Computed values

B3LYP-D4/C-PCM with 12 explicit outer waters gives [TiO(C₂H₃NO₂)(OH)₂]²⁻ in aqueous solution (square pyramidal, singlet, ligand bound by 1 O on N and 1 carbonyl O; ligand, in any protonation state: acetohydroxamate) a mean bond length from Ti to the ligand's O on N of 2.016 Å, an average bond distance between Ti and the ligand's carbonyl O of 2.075 angstrom, a mean bond length ⟨Ti–O_oxo⟩ of 1.705 angstrom, a mean Ti–O(hydroxo) distance of 1.918 angstrom, a number of hydrogen bonds donated to outer-sphere water molecules of 2 and a number of hydrogen bonds accepted from outer-sphere water molecules of 9.

r²SCAN+rVV10//rev-vdW-DF2 predicts that the reaction N2H4* → 2 NH2* on Rh(111) precovered with 1.9 (MeCp) per nm² (1.57 nm² cell) (remark: the same calculation in rev-vdW-DF2 missed its lab check on clean surfaces' barriers; any barrier to entering the layer is left out; the slab's lower magnetic state isn't used) has an energy of the activated complex relative to the reactant in the gas phase of -0.85 eV.

r²SCAN gives an O atom (bonded to 2 In and 2 Ga; 2.80 Å from the defect) at an O vacancy (charge +2; the missing O was bonded to 2 In and 1 Ga; nearest metals Ga at 2.0 Å, In at 2.1 Å, In at 2.5 Å, In at 3.0 Å and In at 3.2 Å) in amorphous In-Ga-O with In:Ga = 1:2 (remark: such values missed their lab check; a learned potential made the glass) a ¹⁷O quadrupole coupling C_Q (eQV_zz/h) of -2.38 MHz and an electric-field-gradient (EFG) asymmetry η of 0.77.

r²SCAN ΔSCF on r²SCAN+rVV10 geometries predicts that a C atom (bonded to H and 2 C; one of 4 alike) of intact adsorbed MgCp2 on bare, unpassivated (110) RuAl (adsorbed at an areal density of 1.00/nm²) (remark: not checked against measurements; partly dissociated, with a bond stretched by over 18%; at best metastable, as a reacted form is lower) has an initial-state part of the C 1s shift (relative to C bonded to H, 2 C and Mg in gaseous MgCp2, after adding the adsorbate-free surface's work function) of 1.24 eV.

binary-encounter-Bethe (BEB) theory on G0W0 levels//ωB97X-D3(BJ) gives gaseous GeMe (name: methylgermanium) (remark: this method missed its lab check) a total electron-impact ionization cross section at the peak of 7.86 Å².

ωB97X-D3(BJ) gives the reactant complex of the gas-phase ligand exchange Ir(Me-amd)(CO)2 + AlH3 → IrH(CO)2 + AlH2(Me-amd) (singlet; Me-amd: N,N'-dimethylacetamidinate) an Ir–N distance (bond broken in the reaction) of 2.09 angstrom, a Mayer bond order for the iridium–nitrogen bond that undergoes cleavage in the reaction of 0.92, an Al–H distance (bond broken in the reaction) of 1.60 angstrom, a Mayer bond order for the aluminum–hydrogen bond that undergoes cleavage in the reaction of 0.93, a distance between the Ir and H atoms that become bonded in the reaction of 3.20 angstrom and a Mayer bond index of the Ir-H bond that the reaction creates of 0.02.

r²SCAN+rVV10//rev-vdW-DF2 gives SiH₃CH₃_ad on the Si termination of tetragonal MoSi₂(112) already bearing Cl adatoms at an areal density of 8.1 nm⁻² (surface cell area 1.24 nm²) (remark: the same calculation in rev-vdW-DF2 missed its lab check on clean surfaces; the surface itself rearranges; the layer has a lower arrangement that the search missed; may include a further rebuilding of the surface) an Ead (negative = bound) of -0.33 eV and an adsorption energy penalty vs. the clean surface (positive = weaker binding) of -0.02 eV.

DD-PBE0 on HSE06 geometries gives B on Si's site next to C on Si's site in 4H-SiC (P63mc) (4H polytype, charge 0, spin 1/2, on the quasi-cubic site of Si and the quasi-cubic site of Si, about C1 symmetry, nucleus: C with 1 C at 1.57 Å and 2 Si at 1.90 to 1.92 Å, with the most spin) an isotropic ¹³C hyperfine coupling constant of 85.1 MHz, a dipolar part of the ¹³C hyperfine interaction, (A∥ − A_iso)/2 of 59.4 MHz and a Voronoi spin population of the atom of 0.647 electrons.

r²SCAN predicts that an In atom (bonded to 5 O; to 6 O without the defect; 2.54 Å from the defect) at an O vacancy with one H 2.4 Å away (charge -1; as H on metal; the missing O was bonded to 1 In, 1 Ga and 2 Zn; the metals nearest to the vacant site are In at 1.7 Å, In at 1.9 Å, Ga at 2.5 Å, In at 2.5 Å and In at 3.4 Å) in In-Ga-Zn oxide (amorphous, 3:2:1 metal atomic ratio) (remark: not checked against measurements; a learned potential made the glass; it may ionize in a larger cell; metals trap two of the electrons, and in HSE06 such forms are almost never as stable as charge +1; without the cell's charged background, about 0.2 eV higher per unit of positive charge; with the core hole its sign may differ) has an In 1s binding energy shift in the initial-state approximation, relative to the In mean in the pristine film of 0.89 eV and an initial-state chemical shift of the In 1s XPS binding energy from the same atom's defect-free value of 0.21 eV.

r²SCAN predicts that WC (P-6m2) (WC-type phase, compressed in the [0001] direction under uniaxial stress conditions) has a separation of the tungsten–carbon neighbours most extended by the load at 0% applied compressive strain of 2.199 angstrom, a separation of the tungsten–carbon neighbours most extended by the load at 0.8% applied compressive strain of 2.194 angstrom, a separation of the tungsten–carbon neighbours most extended by the load at 2% applied compressive strain of 2.186 angstrom, a separation of the tungsten–carbon neighbours most extended by the load at 4% applied compressive strain of 2.173 angstrom, a separation of the tungsten–carbon neighbours most extended by the load at 6% applied compressive strain of 2.162 angstrom and a separation of the tungsten–carbon neighbours most extended by the load at 8% applied compressive strain of 2.151 angstrom.

r²SCAN ΔSCF predicts that Mg on Hf's site next to S on O's site in monoclinic HfO2 (P21/c) (charge +2, on the O site with 3 Hf at 2.04 to 2.14 Å, atom: Hf with 6 O at 2.02 to 2.24 Å and 1 S at 2.64 Å, 2.3 Å from the defect) (remark: such values missed their lab check, which had only other elements; the frozen core may make Hf's shifts 10 to 20% too large) has a Hf 4f core-electron binding energy shift (ΔCEBE) relative to the pristine lattice of 0.46 eV, an initial-state contribution to the Hf 4f core-level shift relative to the perfect crystal of 0.55 eV and a final-state contribution to the Hf 4f core-level shift relative to the perfect crystal of -0.09 eV.

r²SCAN+rVV10 predicts that the band of the wag of NH2 bonded to Hf and Si (one mode per cell) at the reacting site after the step N-H* + Hf(NMe2)4 → N-Hf(NMe2)3* + HNMe2 on β-Si3N4(0001) with 6.0 NH2 and 6.0 NH per nm² (1.5 nm² cell) (remark: such values missed their lab check in r2SCAN+rVV10; the product may have lower forms) has a harmonic wavenumber with deuterium substituted for hydrogen of 677 cm-1.

PBEsol (partly with r²SCAN force constants) + T-matrix and Boltzmann transport gives an interstitial Ta atom (Taᵢ) in Si (1 × 10^20 defects per cm^3, each with charge +2 and 3 unpaired electrons, no phonon scattering by free carriers) (remark: the same calculation in r2SCAN missed its lab check on dopants that give free carriers; leaves out scattering by the defect's spin or reorientation) an avg. phonon-defect scattering rate (ΔIFC only, f = 1 THz) of 0.016 ns⁻¹, an avg. phonon-defect scattering rate (ΔIFC only, f = 1.5 THz) of 0.11 ns⁻¹, an avg. phonon-defect scattering rate (ΔIFC only, f = 2 THz) of 0.52 ns⁻¹, an avg. phonon-defect scattering rate (ΔIFC only, f = 3 THz) of 33 ns⁻¹, an avg. phonon-defect scattering rate (ΔIFC only, f = 4 THz) of 120 ns⁻¹ and an avg. phonon-defect scattering rate (ΔIFC only, f = 6 THz) of 190 ns⁻¹.

HSE06 on r²SCAN geometries gives an O atom (bonded to 3 Ga; 3.36 Å from the defect) at an O vacancy (charge +2; the missing O was bonded to 2 Ga; nearest metals Ga at 1.6 Å, Ga at 2.7 Å, Zn at 2.8 Å, Ga at 3.1 Å and In at 3.5 Å) in amorphous In-Ga-Zn oxide (In:Ga:Zn = 1:3:2) (remark: such values missed their lab check; a learned potential made the glass; includes a lasting rearrangement of the glass) a ¹⁷O quadrupole coupling C_Q (eQV_zz/h) of 6.73 MHz.

ωB97M-V//ωB97X-D3(BJ) predicts that the exit-channel complex of the gas-phase HfH(CH₃O)₃ + AlH₃ → HfH₂(CH₃O)₂ + AlH₂(CH₃O) ligand exchange (total electron spin 0) (remark: not checked against measurements) has a H − H(separated reactants) at 298 K of -153.7 kJ mol⁻¹.

rev-vdW-DF2 with HSE06 band edges predicts that Zn on Al's site in GaAl3P4 (P-43m) (an ordered alloy, with the pure elements as reservoirs) (remark: not checked against measurements) has an E_form (EF at midgap) of 1.10 eV and an energetically most favorable charge state, Fermi level halfway between VBM and CBM of -1 e.

HSE06 predicts that Al on Mg's site next to a vacancy of Mg in MgO (Fm-3m) (charge +1, spin 1, about C2v symmetry, nucleus: Mg with 6 O at 2.04 to 2.15 Å, 2.15 Å from the atom with the most spin, mean of 4 alike) (remark: the isotropic part lacks core polarization) has a ²⁵Mg isotropic hyperfine coupling constant of 1.15 MHz and a b(²⁵Mg) = (A∥ − a)/2 of -0.11 MHz.

r²SCAN+rVV10 gives polar o-Hf₀.₅Zr₀.₅O₂ with 6.25% of the cations replaced by Lu and 1.56% of the O sites left vacant as compensation (Hf₁₅Zr₁₅Lu₂O₆₃ SQS supercell, one configuration, matched to the polar phase's (111) plane at -2% biaxial strain, own lowest-energy orientation) an effective CN of O of 3.4 and a mean bond length around O of 2.125 angstrom.

r²SCAN-D4//ωB97X-D3(BJ) gives the gas-phase dissociative ionization e⁻ + Ge(SMe)4 → Ge(SMe)3 + SMe⁺ (rearranged) + 2 e⁻ (remark: not checked against measurements) a thermochemical threshold at 0 K of 10.90 eV.

r²SCAN predicts that a complex of a vacant Al site and substitutional Mg on the Al site (Va_Al–Mg_Al) in rhombohedral LaAlO₃ (ground-state configuration in each charge state) (remark: rough, as the host's stress is far from linear; the pair may not be bound; not checked against measurements) has a relaxation volume at charge -4, Fermi level at the top of the valence band of 17.4 Å³, an Ω_rel for q = -4 with EF at the conduction-band minimum of 21.2 Å³, a formation energy shift per percent of tensile biaxial (001) strain, q = -4, at EF = EV of -321 meV/%, a dE_f/dε for uniaxial stress ∥ [100] (ε > 0 in tension, q = -4, EF = E_VBM, min. over orientations) of -103 meV/% and a strain coefficient of the formation energy (tension positive) for uniaxial loading along [100] with free lateral relaxation, most positive over orientations, charge -4, Fermi level at EV of -56 meV/%.

r²SCAN gives the Cu-O pair (Cu on Ir's site and O off-centre on a vacant Ir site) in Ir (Fm-3m) (supercell of 108 sites, pair distance 1.92 Å, ideal sites 2.72 Å apart, 2 shared host neighbours, O with 2 neighbouring Ir) a closest O-Ir contact of 1.98 angstrom and a distance of the oxygen atom from its nominal lattice position of 1.23 angstrom.

r²SCAN+rVV10 gives silicon dangling bond with two Si neighbors and one O neighbor, near the interface between Si(001) and Al₂O₃ (0.6 Å into the Si from interface 2, the lower (001) face of Si against Al2O3, total charge 0, reaction: Si• + HF → Si-F + H) (remark: one path at one site in one model; the released atom ends up bonded, not free; an end point may not be fully relaxed; more than one step, with one saddle converged; the path dips below its start; not checked against measurements) an activation energy of the forward reaction of 1.06 eV.

DD-r²SCAN gives substitutional Pb on the Zr site (Pb_Zr) in monoclinic ZrO₂ (P2₁/c) (μ_tot(q = -1) = 1 μB, μ_tot(q = -2) = 0 μB) (remark: one charge is never the lowest (negative U); such values missed their lab check) a luminescence band width at 0 K for capture of an electron by the defect with charge -1 of 0.59 eV.

harmonic transition-state theory on rev-vdW-DF2 gives the splitting of adsorbed SiHI₃ into adsorbed SiI₃ and one hydrogen adatom on the silicon-terminated (210) face of HfSi (axis lengths b < c < a) (remark: this method missed its lab check on barriers; it probably has a faster way to split; only an estimate, as no saddle converged; further bonds break past the saddle) a log10 of the reactive uptake coefficient per gas-surface collision at T = 300 °C of 0.0.